formula, space group, case, method, remark, result
trigonal Al3NPAs, "P3m1, no. 156", -2.4% [0001] uniaxial strain, DFT (PBEsol), -, ΔE vs. the undeformed cell 6.044 meV/atom; uniaxial stress (tension positive) -4.554 GPa
monoclinic ordered CoGe0.5Si0.5, "P21, no. 4", +3% [001]/[010] shear strain, DFT (LDA), -, ΔE vs. the undeformed cell 3.555 meV/atom; τ 3.439 GPa
monoclinic ordered Sn0.25Ge0.75Se, "C2/m, no. 12", -0.5% equibiaxial strain in (001), PET-OMat-S (machine-learned potential), -, ΔE vs. the undeformed cell 0.369 meV/atom; mean in-plane stress σ_∥ (positive = tensile) -0.497 GPa
Ge3N4, P31c, +3% biaxial strain in the (0001) plane, PET-MAD-S 1.6 (machine-learned potential), -, ΔE vs. the undeformed cell 24.48 meV/atom; mean in-plane stress σ_∥ (positive = tensile) 10.25 GPa
monoclinic Ge2SiN4, "Pm, no. 6", +1% equibiaxial strain in (001), DFT (PBEsol), doubtful, ΔE vs. the undeformed cell 2.613 meV/atom; orientationally averaged effective hole mass (harmonic average) 1.751 m0
tetragonal ordered Ta0.5Nb0.5Ru, "P4/mmm, no. 123", +1.5% equibiaxial strain in (001), DFT (PBEsol), doubtful, ΔE vs. the undeformed cell 6.352 meV/atom
trigonal HfAl2CdO6, "P-3m1, no. 164", +3% equibiaxial strain in (0001), DFT (LDA), -, ΔE vs. the undeformed cell 14.22 meV/atom; mean in-plane stress σ_∥ (positive = tensile) 6.921 GPa
orthorhombic CrTi2N3, "Immm, no. 71", +1.5% [100]/[010] shear strain, PET-OMat-S (machine-learned potential), -, ΔE vs. the undeformed cell 0.719 meV/atom; τ 1.671 GPa
HfWO5, Pm, +0.75% uniaxial strain along [100], PET-OMAD-S (machine-learned potential), -, ΔE vs. the undeformed cell 0.414 meV/atom; uniaxial stress (tension positive) 1.278 GPa
orthorhombic Re3B, "Cmcm, no. 63", -1.5% [100] uniaxial strain, PET-MAD-S 1.6 (machine-learned potential), -, ΔE vs. the undeformed cell 2.859 meV/atom; uniaxial stress (tension positive) -4.972 GPa
wurtzite cadmium sulphide, "P63mc, no. 186", "+2.4% biaxial strain parallel to (11-20), zero out-of-plane strain", CHGNet 0.3.0 (machine-learned potential), -, ΔE vs. the undeformed cell 9.878 meV/atom; mean in-plane stress σ_∥ (positive = tensile) 2.295 GPa
tetragonal PbTiO3, P4mm, +2% biaxial strain in the (001) plane, DFT (PBEsol), -, ΔE vs. the undeformed cell 5.540 meV/atom
orthorhombic TiSiO4 (titanium orthosilicate), "Pmma, no. 51", +2.25% equibiaxial strain in (001), rigid-ion Morse (force field), -, ΔE vs. the undeformed cell 5.691 meV/atom; mean in-plane stress σ_∥ (positive = tensile) 2.015 GPa
tetragonal SnHfSr2O6, "I4/m, no. 87", +3% equibiaxial strain in (001), PET-OMat-S (machine-learned potential), -, ΔE vs. the undeformed cell 19.94 meV/atom; mean in-plane stress σ_∥ (positive = tensile) 7.357 GPa
cubic NiRuMo6, "Pm-3, no. 200", "under uniaxial strain of -4.5% in the [001] direction, other dimensions fixed", PET-OMat-S (machine-learned potential), -, ΔE vs. the undeformed cell 47.11 meV/atom; uniaxial stress (tension positive) -24.65 GPa
tetragonal ordered SnSe0.5Te0.5, "P4/mmm, no. 123", +0.75% equibiaxial strain in (100), r²SCAN+rVV10, -, ΔE vs. the undeformed cell 0.973 meV/atom; mean in-plane stress σ_∥ (positive = tensile) 0.735 GPa
trigonal TiS2 (titanium disulfide), "P-3m1, no. 164", +2.4% [1-100] uniaxial strain, r²SCAN+rVV10, -, ΔE vs. the undeformed cell 4.883 meV/atom; uniaxial stress (tension positive) 3.378 GPa
orthorhombic MoTi4CN4, "Imm2, no. 44", +0.75% [010] uniaxial strain, SevenNet-0 (machine-learned potential), -, ΔE vs. the undeformed cell 0.800 meV/atom; uniaxial stress (tension positive) 3.463 GPa
MgZn2O3, P3m1, -2% uniaxial strain along [1-100], PET-OMAD-S+D3(BJ) (machine-learned potential), -, ΔE vs. the undeformed cell 1.599 meV/atom; uniaxial stress (tension positive) -2.153 GPa
WTiO4, Cmmm, +2.4% uniaxial strain along [001], PET-OMat-S (machine-learned potential), doubtful: it relaxed to a cell whose proportions differ from the given one's by over 8%, ΔE vs. the undeformed cell 5.020 meV/atom; uniaxial stress (tension positive) 5.735 GPa
K2NiF4-type ZrSr2O4, -, -2.4% [001] uniaxial strain, PET-OMAD-S (machine-learned potential), -, ΔE vs. the undeformed cell 5.747 meV/atom; uniaxial stress (tension positive) -5.098 GPa
hexagonal molybdenum phosphide, -, -0.8% [0001] uniaxial strain, SevenNet-0 (machine-learned potential), -, ΔE vs. the undeformed cell 0.648 meV/atom; uniaxial stress (tension positive) -1.774 GPa
Fe3Co2Ni, P2/m, -1% biaxial strain in the (100) plane, MEAM (force field), -, ΔE vs. the undeformed cell 2.807 meV/atom; mean in-plane stress σ_∥ (positive = tensile) -3.956 GPa
tetragonal Tl3In3LuMg, "P-4m2, no. 115", +1% equibiaxial strain in (001), PET-OMat-S (machine-learned potential), -, ΔE vs. the undeformed cell 0.782 meV/atom; mean in-plane stress σ_∥ (positive = tensile) 0.451 GPa
monoclinic Bi2Sn2Ni3, "Cm, no. 8", "-3% biaxial strain parallel to (010), zero out-of-plane strain", MACE-MPA-0 (machine-learned potential), -, ΔE vs. the undeformed cell 21.84 meV/atom; mean in-plane stress σ_∥ (positive = tensile) -6.519 GPa
Sr2ZrNbO6, I4/m, +1.2% biaxial strain in the (100) plane, CHGNet 0.3.0 (machine-learned potential), -, ΔE vs. the undeformed cell 2.279 meV/atom; mean in-plane stress σ_∥ (positive = tensile) 2.102 GPa
monoclinic ZnSnSeTe, "Pm, no. 6", -3% equibiaxial strain in (001), DFT (PBEsol), -, ΔE vs. the undeformed cell 9.908 meV/atom; mean in-plane stress σ_∥ (positive = tensile) -0.542 GPa
orthorhombic Al2In4B2Sb3As5, "Amm2, no. 38", +3.38% [100]/[010] shear strain, MACE-MPA-0 (machine-learned potential), -, ΔE vs. the undeformed cell 1.221 meV/atom; τ 0.438 GPa
WReO6, P4/mmm, +2% uniaxial strain along [001], PET-OMAD-S (machine-learned potential), -, ΔE vs. the undeformed cell 9.670 meV/atom; uniaxial stress (tension positive) 11.19 GPa
rhombohedral B2O3 (boron trioxide), "R-3c, no. 167", +1% equibiaxial strain in (0001), rev-vdW-DF2, -, ΔE vs. the undeformed cell 1.819 meV/atom; mean in-plane stress σ_∥ (positive = tensile) 3.281 GPa
CrPdOSe, Pm, -0.8% uniaxial strain along [001], SevenNet-0 (machine-learned potential), doubtful: it relaxed to a cell whose proportions differ from the given one's by over 8%, ΔE vs. the undeformed cell -0.301 meV/atom; uniaxial stress (tension positive) 0.709 GPa
tetragonal perovskite BTO, -, +0.5% [100] uniaxial strain, DFT (PBE), -, ΔE vs. the undeformed cell 0.189 meV/atom; uniaxial stress (tension positive) 0.895 GPa